First-principles data

Task: estimate the PBEsol result for Ge2Sn2S3Se (R3m).
Answer: volume 22.1 Å³ per atom

Task: estimate the revTPSS result for ZrN (P-62m).
Answer: density of states within about 0.2 eV of the Fermi level 0.690 states/eV per atom

Q: What does GFN1-xTB (tight binding) give for Ga4P2AsSb (I-42m)?
A: The shear modulus (Hill average) is 31.50 GPa, the Young's modulus (Hill average) is 80.96 GPa, the elastic constant C11 is 92.56 GPa, the elastic constant C12 is 49.36 GPa, the elastic constant C13 is 47.62 GPa and the elastic constant C33 is 90.95 GPa.

Q: What does PBEsol give for La4GaPS2 (P2/m)?
A: The lowest optical phonon at the zone centre (negative if imaginary) is 78.17 cm⁻¹.

Q: What does r²SCAN give for Ca3SbIBr2 (P4/mmm)?
A: The density is 3.689 g/cm³, the mean distance to the nearest neighbour is 3.049 Å, the lattice constant a is 6.261 Å, the lattice constant c is 6.072 Å and the mean distance from the Sb site to its 6 nearest neighbours is 3.099 Å.

Task: estimate the MACE-MPA-0 (machine-learned potential) result for Zn4Cu (I4/mmm).
Answer: elastic constant C44 22.98 GPa, Poisson's ratio (Hill average) 0.360, longitudinal speed of sound in a polycrystal 3.733 km/s, transverse speed of sound in a polycrystal 1.746 km/s and elastic Debye temperature 242.7 K

Task: estimate the PBEsol result for Sc2SbSe (P4/mmm).
Answer: resistivity at 300 K 32.6 μΩ cm

Q: What does r²SCAN give for Rb2Au2Se3S (Amm2)?
A: The volume is 29.2 Å³ per atom.

Task: estimate the r²SCAN result for ScTiRh4Ge4 (Cmmm).
Answer: energy of formation -0.64 eV per atom

Task: estimate the GFN1-xTB (tight binding) result for TiMoSSe3 (P3m1) (remark: doubtful: it relaxed to a cell whose proportions differ from the given one's by over 8%).
Answer: volume 19.2 Å³ per atom

Task: estimate the WC result for CsLaTl2I6 (R3) (fixed RbLaTl2I6 cell).
Answer: computed smallest direct gap 2.724 eV

Q: What does optB88-vdW give for AuAsTe4 (C2/m) (under an applied pressure of 3 GPa)?
A: The density of states within about 0.2 eV of the Fermi level is 0.487 states/eV per atom.

Task: estimate the PBEsol result for Pt6SiGe3 (C2/m) (uniaxial strain ∥ [100]: +1.6%) (remark: without LO-TO splitting).
Answer: top optical phonon 286 cm⁻¹

Q: What does PBEsol give for Mg3Pt2Ag (P4/mmm)?
A: The bulk modulus is 104 GPa.

Q: What does GFN1-xTB (tight binding) give for 3R-MoSe2 (R3m) (+1.5% uniaxial strain along [1-100], other dimensions held)?
A: The lowest optical phonon at the zone centre (negative if imaginary) is 128.3 cm⁻¹.

Task: estimate the SevenNet-l3i5 (machine-learned potential) result for Zr4PdAg (Cmmm).
Answer: shear modulus (Hill average) 24.19 GPa, Young's modulus (Hill average) 67.19 GPa, Poisson's ratio (Hill average) 0.389, longitudinal speed of sound in a polycrystal 4.184 km/s, transverse speed of sound in a polycrystal 1.784 km/s and elastic Debye temperature 217.3 K